DFT results

[r2SCAN+rVV10] wurtzite-type AlN with zinc substituted on 16.7% and titanium on 16.7% of the cation sites, zero stress, single Al₃₂Zn₈Ti₈N₄₈ SQS, homogeneous polarization switching via the nonpolar h-BN-like phase (remark: not checked against measurements): switching barrier = 153.7 meV per formula unit, energy of the reversed state relative to the start, with the dopants left in place = -2.4 meV per formula unit, spontaneous polarization (half the charge switched along c) = 128.8 μC/cm²
[r2SCAN on r2SCAN+rVV10 geometries] clean Ir(111), reacted XeF2 (split into Xe (on Ir) and 2 × F (on Ir)), θ = 0.98 nm⁻² (remark: other products may be lower): work function with the adsorbate = 5.63 eV
[r2SCAN+rVV10] SrNbO₃(001)/wz-Al₀.₆₇Sc₀.₃₃N(0001)/SrNbO₃(001) heterostructure in short circuit with NbO₂ electrode termination at both interfaces, 8 cation planes thick, ordered alloy with zigzag chains of the rarer cation, cubic perovskite SrNbO3 strained to fit the film, abrupt single-domain model, polarity named as it started, at the interface that the polarization points toward (remark: not checked against measurements; the film didn't stay uniform, so its phase and any polarization are only the starting ones): areal density of contacts from the film's Sc to the electrode's Nb = 8.4 per nm², shortest length of contacts from the film's Sc to the electrode's Nb = 2.63 Å, mean length of contacts from the film's Sc to the electrode's Nb = 3.08 Å, areal density of contacts from the film's Sc to the electrode's Sr = 1.2 per nm², shortest length of contacts from the film's Sc to the electrode's Sr = 3.94 Å, mean length of contacts from the film's Sc to the electrode's Sr = 3.94 Å
[LAK on r2SCAN geometries] amorphous Ga-Zn oxide (Ga:Zn = 2:1), Zn atom (bonded to 4 O; 3.64 Å from the defect) at an O vacancy (charge +2; the missing O was bonded to 3 Ga; nearest metals Ga at 2.4 Å, Ga at 2.5 Å, Ga at 2.6 Å, Ga at 2.8 Å and Zn at 3.0 Å) (remark: such values missed their lab check; a learned potential made the glass; includes a lasting rearrangement of the glass): quadrupole coupling C_Q of ⁶⁷Zn = 28.2 MHz
[r2SCAN+rVV10] Hf(OEt)4 adsorbed on β-Si3N4(0001) with 6.0 F and 6.0 NH per nm², non-dissociative adsorption, θ = 0.67 nm⁻²: deformation energy of the surface = 0.06 eV, deformation energy of the adsorbate = 0.26 eV, interaction energy of the deformed adsorbate and surface = -1.40 eV, nonlocal dispersion term of the adsorption energy = -0.64 eV
[HSE06 on r2SCAN geometries] amorphous Ga-Zn-O with Ga:Zn = 1:5, O atom (bonded to 1 Ga and 2 Zn; to 1 Ga and 3 Zn without the defect; 3.91 Å from the defect) at an O vacancy (charge +2; the missing O was bonded to 4 Zn; nearest metals Zn at 2.3 Å, Zn at 2.7 Å, Zn at 2.8 Å, Zn at 3.4 Å and Zn at 3.7 Å) (remark: such values missed their lab check; a learned potential made the glass): quadrupole coupling C_Q of ¹⁷O = -4.22 MHz
[TASK on r2SCAN geometries] P6₃mc phase of ZnO with 2.08% of its zinc atoms replaced by antimony (8.8×10²⁰ cm⁻³), neutral impurities periodically arranged on sites of 3m symmetry, undoped crystal's r2SCAN cell dimensions, no spin-orbit interaction (remark: not checked against measurements; another form is close in energy, and other methods may prefer it): theoretical mean energy of the impurity band in the gap (above the valence band edge) = 0.26 eV, theoretical bottom of the impurity band in the gap (above the valence band edge) = 0.20 eV, theoretical top of the impurity band in the gap (above the valence band edge) = 0.33 eV, filling of the impurity band in the gap = 100 %, share on Sb of the impurity band in the gap = 18 %, share on Sb's neighbors of the impurity band in the gap = 49 %
[rev-vdW-DF2//r2SCAN+rVV10] otherwise H-passivated Si(001)-2×1 surface with rebonded SB steps, reaction Ga(CH3)3(g) → Ga(CH3)2* + CH3* (dissociative adsorption) at the two atoms of the upper terrace's last dimer (bare Si and bare Si), lateral cell area of 4.73 nm² (remark: not checked against measurements; a bare dimer is flat rather than buckled in some state): adsorption energy before reaction (negative if bound) = -0.68 eV, reaction energy (from the separated reactants to the product) = -2.59 eV
[PBEsol + defect scattering theory] ZrAl in #63, Oᵢ (remark: not checked against measurements): residual resistivity in the dilute limit (averaged over directions) = 18.4 μΩ cm per at.%
[ωB97M-V//ωB97X-D3(BJ)] gas-phase dissociation CF2=CFCH=CH2 → CH2CHCCF2 + F, parent molecule: 1,1,2-trifluoro-1,3-butadiene (remark: not checked against measurements): bond dissociation energy at 0 K = 4.84 eV
[B3LYP-D4/C-PCM] aqueous cleavage of the In-O bond of In(OH)2(H2O)-OSn(OH)3 (a cluster model of an oxide of In, Ga, Zn or Sn, such as IGZO or ITO) by HF, 3 additional explicit water molecules, 1 M etchant, pathway in which the metal first binds the incoming group (remark: this method missed its lab check; the metal has fewer neighbors than in many solids, so may react far more easily than its film; the metal may hold too few waters; ωB97M-V's barriers on metals are below measured ones; forms with a further bridge, which can be much lower, were left out): Gibbs energy rise at 25 °C (between the two points that set ωB97M-V's barrier) = 46.2 kJ/mol
[detailed balance with unit sticking on optB88-vdW//rev-vdW-DF2] I2(ads) on TaSi₂(10-12) with Si termination (remark: the same calculation in rev-vdW-DF2 missed its lab check on binding energies): log10 of the desorption rate constant in s⁻¹ (200 °C) = 7.7, log10 of the desorption rate constant in s⁻¹ (300 °C) = 9.0, log10 of the desorption rate constant in s⁻¹ (400 °C) = 9.8